WNi4 (space group I4/m) by PBE → electronic DOS in a window of about ±0.2 eV centered on the Fermi energy 0.945 states/eV per atom
MgZnO2 (space group R-3m) by PBEsol → cell parameter a 3.006 Å, c 14.61 Å, density 5.303 g/cm3, mean nearest-neighbour distance 2.111 Å, minimum nearest-neighbour distance 2.102 Å
AlInN4Sc2 (space group Cm, No. 8) by PET-OMat-S (machine-learned potential) → volume per atom 11.2 Å³/atom
(100)-oriented BaS2Te surface (space group P-421m, No. 113), 14.4 Å thin film by r2SCAN → surface energy γ 0.36 J/m^2
In3O6Sc (space group R3, No. 146), Cd_In center (site 2 of 3), substituted fraction x = 1/12 by PBEsol → net spin magnetization integrated over the cell 0.999 μ_B, largest local magnetic moment (spin contribution) 0.100 μ_B
O4SnTi (space group I-4m2, No. 119), In_Sn center, substituted fraction x = 1/5 by PBE → ΔE_sub 2.00 eV
BiI2SbSe2 (space group Pmc21, No. 26), two-dimensional structure, thickness of 2 layers by r2SCAN+rVV10 → EA 4.65 eV
S3Se5W4 (space group P3m1, No. 156), Br_S center (site 2 of 3), substituted fraction x = 1/9 by PBE (remark: doubtful: it includes the strain energy of another functional's geometry) → ΔE_sub 1.95 eV
PtCuSn2, (10-10) film, about 11 Å thick, with Pb for the outermost Sn by PBE → electronic DOS in a window of about ±0.2 eV centered on the Fermi energy 0.461 states/eV per atom
Co6Ir (space group C2/m, No. 12) by PBE → electronic DOS in a window of about ±0.2 eV centered on the Fermi energy 1.272 states/eV per atom, spin polarization around the Fermi energy -48.13 %, largest local magnetic moment (spin contribution) 1.708 μ_B
As4S3Se3 (space group Cm, No. 8), two-dimensional structure, 1L by LDA (remark: doubtful) → IP 5.44 eV
Al2GaInSe6 (space group R3, No. 146) by PBEsol → formation energy -0.62 eV per atom
(001)-oriented AsCa3N surface (space group Pnma, No. 62), 10.0 Å thin film by PBEsol+D3 → EA 0.50 eV
AlNi (space group R-3m, No. 166) by PBEsol → electronic DOS in a window of about ±0.4 eV centered on the Fermi energy 0.441 states/eV per atom
MoN2W (space group P3m1, No. 156) by LDA → electronic DOS in a window of about ±0.2 eV centered on the Fermi energy 0.616 states/eV per atom, isotropic shear modulus μ (Hill approximation) 69.78 GPa, Young's modulus (Voigt–Reuss–Hill average) 194.7 GPa, stiffness matrix element C11 370.3 GPa, stiffness matrix element C12 206.1 GPa, stiffness matrix element C13 284.0 GPa
P2Pd3S8 (space group P-3m1, No. 164), Si_P center, substituted fraction x = 1/4 by LDA (remark: doubtful: the moment doesn't fit the electron count, so bands are partly filled on this k-mesh) → net spin magnetization integrated over the cell 0.562 μ_B, largest local magnetic moment (spin contribution) 0.194 μ_B